Co₂Cu₂Ni (P1̄), P1̄ ordered phase, 61% dissimilar pairs by DFT-PBEsol => calculated E_gap 0.00 eV
GeSi9C2 (P3m1), on the lattice of SnSi9C2 by DFT-HSE06 => calculated E_gap 0.00 eV
Mo₃Pt₂ (P6₃/mmc) by vdW-DF-C09 => calculated E_gap 0.00 eV
Mn₄P₃ (C2/m) by DFT-HSE06 => calculated E_gap 0.00 eV